DFT results

When CaFe2SiP (I4mm, No. 107) is calculated with r2SCAN (remark: doubtful: it includes the strain energy of another functional's geometry), the heat of formation is -0.51 eV/atom. When BaCuMnSe3 (Cmcm, No. 63) is calculated with r2SCAN, the heat of formation is -1.16 eV/atom. When LaAsP (P2_1/c, No. 14) is calculated with PBEsol, the heat of formation is -1.08 eV/atom. We ran r2SCAN on Cs2Tl3IBr4 (Cm) and found that its heat of formation is -1.42 eV/atom. When BaOsF6 (R-3, No. 148) is calculated with PBEsol, the heat of formation is -2.53 eV/atom. When Hf2Mo3Si4 (P2_1/c, No. 14) is calculated with PET-OMat-S (machine-learned potential), the heat of formation is -0.65 eV/atom. We ran WC on Lu3In3Te5Se (Cm, No. 8) (remark: doubtful: it includes the strain energy of another functional's geometry) and found that its heat of formation is -0.95 eV/atom. When potassium tribromide (R-3m, No. 166) is calculated with PBEsol+D3(BJ), the heat of formation is -1.27 eV/atom. We ran AM05 on Cu2ZnIn2SeS4 (Cm, No. 8) (remark: doubtful: it includes the strain energy of another functional's geometry) and found that its heat of formation is -0.51 eV/atom. When MgCdSSe (Pmc2_1, No. 26) is calculated with LDA (remark: doubtful: it includes the strain energy of another functional's geometry), the heat of formation is -0.98 eV/atom. When Sn2WMoS8 (P-6m2) is calculated with MS2 (remark: doubtful: it includes the strain energy of another functional's geometry), the heat of formation is -0.44 eV/atom. When Os2PO5 (I41/amd) is calculated with N12 (remark: doubtful: it includes the strain energy of another functional's geometry), the heat of formation is -0.88 eV/atom. When TaNbMoS5Se (P1) is calculated with rVV10, the heat of formation is -1.03 eV/atom. We ran r2SCAN-L on K2TlVSe4 (I-42m) (remark: doubtful: it includes the strain energy of another functional's geometry) and found that its heat of formation is -1.01 eV/atom. We ran PET-OMat-S (machine-learned potential) on Au3Ag4 (C2/m) and found that its heat of formation is -0.02 eV/atom. When Ca4Ga2Al (R-3m, No. 166) is calculated with HSE06 (remark: doubtful: it includes the strain energy of another functional's geometry), the heat of formation is -0.27 eV/atom. We ran r2SCAN+D3(BJ)-ATM on ScNbRuRh (F-43m) and found that its heat of formation is -0.60 eV/atom. When SiC2N4 (Pn-3m) is calculated with HSE06 (remark: doubtful: two programs disagree under PBEsol), the heat of formation is -0.23 eV/atom. When Rb2BaCd2SeS3 (Cm) is calculated with r2SCAN, the heat of formation is -1.36 eV/atom. When NbNi2 (I4/mmm) is calculated with MS1, the heat of formation is -0.24 eV/atom. When Cs2PtF4BrCl (I4mm, No. 107) is calculated with LDA (remark: doubtful: it includes the strain energy of another functional's geometry), the heat of formation is -2.01 eV/atom. When RuRh2Pt6 (C2/m, No. 12) is calculated with PBEsol, the heat of formation is 0.00 eV/atom. When Ca4Pd2N (I4/mmm, No. 139) is calculated with PET-OMat-S (machine-learned potential), the heat of formation is -0.64 eV/atom. We ran PET-OMat-S (machine-learned potential) on SrSn2Te3 (P-3m1, No. 164) and found that its heat of formation is -0.75 eV/atom.